Computed values

AlSc (#221), niobium diffusion by exchange with a vacancy, substituting for Al, as a complex with a vacant Al site
functional: optB86b-vdW on r2SCAN geometries
remark: not checked against measurements
vacancy–solute binding energy, positive for attraction: -0.15 eV